DFT results

[r2SCAN+rVV10] Ag2HgSiTeSe3 in Cm, (001) surface (remark: may be polar): surface energy = 0.85 J m⁻²
[r2SCAN+rVV10] EuBr3 in Cmcm: interlayer sliding barrier = 4.74 meV/Å², sliding energy barrier (higher value if there are two interlayer gaps) = 4.74 meV/Å²